Calculated properties

compound  symmetry  functional  permittivity at 633 nm (ε1)  permittivity at 633 nm (ε2)
tetragonal ErMn2Si2  I4/mmm  r2SCAN  3.0  18
tetragonal La2Cu4Ga3Ge  P-4m2  r2SCAN  -5.8  16
monoclinic Ag2Au5Zn5  C2/m  r2SCAN  -17  11
orthorhombic TiNb3Ga4  Pmn21  r2SCAN  2.4  25
La4MgZn5  P4/mmm  r2SCAN  -13  21
rhombohedral ScTaP2  R3m  r2SCAN  8.6  20
tetragonal W4Mo5  I4/mmm  r2SCAN  4.2  30
NbPdAu2  P4/mmm  r2SCAN  -11  21
monoclinic Ca2Cu2In  C2/c  r2SCAN  -11  11
tetragonal HfTi5Fe4  P4/mmm  r2SCAN  12  33
orthorhombic HfTiFe  Imma  r2SCAN  0.96  29
trigonal ScMgPd2Al2  P-3m1  r2SCAN  -8.8  10
cubic ScCuZn2  Fm-3m  r2SCAN  -5.8  15
Li2TiTaIr2Ga2  P-4m2  r2SCAN  29  13
SrPdAl  Pbcm  r2SCAN  -5.6  18
half-Heusler MgCuBi  -  r2SCAN  12  15